Computed values

Compound  Space group  Case  Functional  Calculated band gap [eV]
cubic TaAgCu₄  F4̄3m, no. 216  in the TaRhCu₄ lattice  GGA-PBEsol  0.00